We ran PW91 on SiO2 in Fd-3m (ε_biax = +2% in the (110) plane) and found that its calculated band gap is 5.33 eV. Experiment gives unstrained SiO2 (phase not stated) a band gap of 9.0 eV (indirect).
We ran PBE on WRb2Cl6 in Fm-3m (keeping the Rb2WBr6 lattice) and found that its Poisson's ratio (Hill average) is 0.246, its longitudinal speed of sound in a polycrystal is 1.444 km/s, its transverse speed of sound in a polycrystal is 0.838 km/s and its elastic Debye temperature is 85.19 K.